Calculated properties

Task: estimate the ωB97X-D3(BJ) result for gaseous Ta(NEt)F3⁻ (doublet, anion of: (ethylimido)trifluorotantalum).
Answer: zero-point energy 2.060 eV

Q: What does ωB97X-D3(BJ) give for gaseous TiF4(NH3)⁺ (doublet, in loosely held pieces, cation of: amminetetrafluorotitanium)?
A: The zero-point energy is 1.196 eV.

Task: estimate the ωB97X-D3(BJ) result for gaseous [LiCl]2 (name: lithium chloride dimer).
Answer: zero-point energy 0.143 eV

Task: estimate the ωB97X-D3(BJ) result for gaseous ZrF3(NH2)⁺ (doublet, cation of: amidotrifluorozirconium).
Answer: zero-point energy 0.810 eV, lowest harmonic wavenumber 42 cm-1 and highest harmonic wavenumber 3508 cm-1